Calculated properties

When a substitutional Cr impurity at the Bi site (Cr<sub>Bi</sub>) in Aurivillius-phase SrBi<sub>2</sub>Ta<sub>2</sub>O<sub>9</sub> (Cmc2<sub>1</sub>) is calculated with DFT-HSE06 (remark: a further charge may be stable; this method missed its lab check), the upper limit of the stable charge-state range is 3 e and the q<sub>min</sub> (lowest stable charge state) is -1 e.